Computed values

Crystal, Symmetry, Case, Method, Remark, Result
electron-capture-induced dissociation of vapor-phase Te(SiH3) into SiH3 and Te⁻, -, -, CCSD(T)//ωB97X-D3(BJ), not checked against measurements, thermochemical threshold at 0 K 0.70 eV
insertion reaction SiHCl3 + SiH2 → SiH3SiCl3 in the gas phase, -, -, ωB97X-D3(BJ), -, "silicon–hydrogen distance across the broken bond in the product 3.12 Å; Si-H Mayer BO (cleaved bond, product) 0.00; Si-Si distance (new bond in the product) 2.31 Å; Si-Si Mayer bond order (new bond in the product) 0.94; newly formed Si–H bond distance in the product 1.48 Å; Mayer bond order of the new Si-H bond in the product 0.95"
"one Mo adatom on O/W(110) (θ_O = 0.5 ML, 2×1 order, O in threefold hollows)", -, including any reaction with the surface, DFT-PBEsol, "the same calculation in r2SCAN+rVV10 missed its lab check; it reacts with the surface, and a lower structure may well be missing", "−E_ads, relative to the free atom (positive for stable adsorption) 4.73 eV"
Ta, Im-3m, "jump of one solute Ru atom into a neighboring Ta vacancy, 2.86 Å jump with fractional vector 0.5, 0.5, 0.5", PBEsol + a wind-force scattering model, the same calculation in r2SCAN missed its lab check; its sign is often wrong in transition metals, "K (= Z*w·ρ, j ∥ jump direction, negative along the electron flow) 90 μΩ·cm"
bare (10-10) surface of wurtzite ZnO, -, "reaction Zn* + 2 HCl(g) + 2 NMe3(g) → Zn vacancy holding 2 H + ZnCl2(NMe3)2(g) at a top Zn atom (originally bonded to 3 O), 1.34 nm² cell", ωB97M-V//r2SCAN+rVV10, not checked against measurements, ΔE_rxn per atom removed (overall reaction) -3.41 eV
α-cristobalite SiO2(101) surface with 4.9 single silanols/nm², -, "etch step (*O)3Si(OCH3) + HF(g) → (*O)3SiF + CH3OH(g) (HF replacing OCH3), 1.63 nm² cell", r2SCAN+rVV10, this method missed its lab check on barriers, ΔE‡ relative to the adsorbed reactants 1.13 eV; E(TS) − E(separated reactants) 0.37 eV; reverse activation barrier with respect to the adsorbed final state 1.27 eV
gas-phase dissociative ionization e⁻ + Si(OMe)2(OEt) → Si(OMe)2⁺ + OEt + 2 e⁻, -, -, r2SCAN-D4//ωB97X-D3(BJ), not checked against measurements; a structure keeps a stray imaginary mode, thermochemical threshold at 0 K 11.14 eV
Pt, Fm-3m, "in shear on (111) along [11-2], other stresses relaxed", RPBE, "not checked against measurements; so low a stress is rough, and there may be a later peak; sensitive to the electronic smearing", engineering shear strain at peak shear stress 5.2 %
Si substituting for W at the coincidence interface of tetragonal WSi2(110) with Si-terminated 3C-SiC(111), -, "one antisite atom per 0.71 nm², matched at 4:9 surface cells, rotated by 0.2°, SiC strained by -1.7% and -2.5%", DFT (r2SCAN), "this method missed its lab check; an idealized interface, with no sites tried inside the SiC", "Rice–Wang cohesion change ΔW_sep per antisite atom on the WSi2 fracture surface (negative means embrittling, positive means strengthening) -1.62 eV; change in W_sep per unit area, antisite on the WSi2 side after fracture -0.37 J/m^2"
gas-phase dissociative ionization e⁻ + GeMeF2 → GeF2⁺ + CH3 + 2 e⁻, -, -, B2GP-PLYP-D3(BJ)//ωB97X-D3(BJ), not checked against measurements, thermochemical threshold at 0 K 12.49 eV
non-crystalline In–Ga–Zn oxide with [In]:[Ga]:[Zn] = 1:1:2, -, "O atom (of a hydroxyl; neighbours Ga at 1.91 Å (which has 4 O), Zn at 2.00 Å (4 O); H at 0.968 Å; 0.97 Å from the defect) at interstitial H (charge +1; as a hydroxyl; nearest metals Ga at 2.4 Å, Zn at 2.5 Å, Ga at 3.2 Å, In at 3.3 Å and In at 3.6 Å)", r2SCAN ΔSCF, "a learned potential made the glass; without the cell's charged background, about 0.2 eV higher per unit of positive charge", O 1s core-level binding energy shift relative to the O average in the defect-free film 2.29 eV
a free-standing (111) film of 5 cation layers cut from polar orthorhombic (Pca21) HfO2, -, "polar axis c, in-plane lattice relaxed, with areas as cut, with 1 × (OH⁻ added on the positive face and H⁺ added on the negative face) per 45 Å² cell", r2SCAN+rVV10, not checked against measurements, "average net cation charge from Bader analysis in cation layer 1, counted from the face with positive bound charge 2.64 e; average net cation charge from Bader analysis in cation layer 2, counted from the face with positive bound charge 2.66 e; average net cation charge from Bader analysis in cation layer 3, counted from the face with positive bound charge 2.66 e; average net cation charge from Bader analysis in cation layer 4, counted from the face with positive bound charge 2.66 e; average net cation charge from Bader analysis in cation layer 5, counted from the face with positive bound charge 2.63 e"
pristine bixbyite In2O3(111) surface, -, "ligand transfer O* + BF3 → O-BF2* + F*, which hands F to a top In atom (originally bonded to 5 O), 1.78 nm² cell", RPBE//r2SCAN+rVV10, not checked against measurements; the ligand ends on another atom, reaction energy referenced to the separated reactants -0.89 eV
gas-phase ligand exchange between Rh(CH2CHCH2)3 and Si2H6 to form RhH(CH2CHCH2)2 and CH2CHCH2SiH2SiH3, -, -, PBE0-D3(BJ)//ωB97X-D3(BJ), "not checked against measurements; part of the path wasn't followed, so the barrier may be higher", activation enthalpy ΔH‡ at 298 K for the singlet pathway from isolated reactants 90.3 kJ mol⁻¹
"(Sc, Ta) co-doped monoclinic Hf0.5Zr0.5O2 (P21/c) with 3.12% Sc and 3.12% Ta on the cation sites", -, "stress-free, one quasi-random Hf15Zr15ScTaO64 cell", DFT (LDA), not checked against measurements, orientationally averaged ε∞ 5.17
InAs (F-43m) with Si on 1.56% of the As sites (2.8×10²⁰ cm⁻³), -, "periodic array of neutral dopants, at the undoped r2SCAN+rVV10 lattice, no spin-orbit coupling", DFT (r2SCAN), the same calculation in HSE06 missed its lab check, "Burstein–Moss shift ΔEBM (undoped host, rigid bands, same hole concentration) 0.247 eV; hole optical mass from rigid-band filling of the pure host to the same carrier concentration 0.468 m0; unscreened plasma energy of the undoped host in the rigid-band approximation at the same hole concentration 0.904 eV"
gaseous GeCl3(OPh), -, name: trichloro(phenoxy)germane, ωB97M-V without VV10//ωB97X-D3(BJ), -, permanent dipole moment (PDM) 1.43 D
RuTi, Pm-3m, "Co diffusing by the vacancy mechanism, on Ti's site, paired with a vacancy of Ti, rich limits set by the pure elements or spontaneous vacancies, ignoring other compounds", optB86b-vdW on r2SCAN geometries, the same calculation in r2SCAN missed its lab check; an upper bound; diffusion in real samples may be far faster, Ru-rich activation energy for diffusion via equilibrium vacancies 4.78 eV; Ti-rich activation energy for diffusion via equilibrium vacancies 6.31 eV
O vacancy in the vicinity of the a-InGa3Zn2O8/a-HfO2 interface, -, "1.7 Å into the amorphous InGa3Zn2O8 from interface 2, total charge +1, reaction: H in the O vacancy → the vacancy + H on a nearby anion", DFT (r2SCAN), one path at one site in one model; not checked against measurements, "forward reaction barrier 1.43 eV; reverse reaction barrier 1.59 eV; energy difference between final and initial states, E_f − Ei -0.17 eV"
an isolated pair of neutral K and Ir atoms, -, "lowest electronic state found, classical scattering by the repulsive part of the potential, by centre-of-mass energy", scalar-relativistic ωB97M-V, not checked against measurements, diffusion cross-section Q⁽¹⁾ at E = 100 eV 4.16 Å²; diffusion cross-section Q⁽¹⁾ at E = 300 eV 2.65 Å²; diffusion cross-section Q⁽¹⁾ at E = 1000 eV 1.48 Å²; diffusion cross-section Q⁽¹⁾ at E = 3000 eV 0.772 Å²
Mo(PF3)5 adspecies on the Si termination of Mo3Si(110), -, -, RPBE//rev-vdW-DF2, the same calculation in rev-vdW-DF2 missed its lab check; a ligand is bound by another atom than usual, "formation energy relative to Mo(s), HF(g), PH3(g) and H2(g) -5.24 eV"
aqueous equilibrium [Hf(OH)4(H2O)2] + NO3⁻ + H⁺ ⇌ [Hf(NO3)(OH)3(H2O)3], -, "ligand, in any protonation state: nitrate", r2SCAN-D4/SMD//B3LYP-D4 with no outer waters and a literature proton hydration energy, "not checked against measurements, and ωB97M-V/SMD's mean absolute error on binding constants is 8.1 log units", logarithm of the equilibrium constant (log_10 K) at 25 °C 2.6
gas-phase ligand exchange between Zn(CH3)2 and Si2H6 to form ZnH(CH3) and CH3SiH2SiH3, -, -, r2SCAN-D4//ωB97X-D3(BJ), not checked against measurements, activation enthalpy ΔH‡ at 298 K for the singlet pathway from isolated reactants 126.8 kJ mol⁻¹
Al3Sc, Pm-3m, "Ru on Sc's site, rich limits set by the pure elements or spontaneous vacancies, ignoring other compounds", PBEsol on r2SCAN geometries, not checked against measurements, "defect formation energy of dissolved Ru, Al-rich chemical potentials, bulk Ru reference -0.21 eV; defect formation energy of dissolved Ru, Sc-rich chemical potentials, bulk Ru reference 1.68 eV"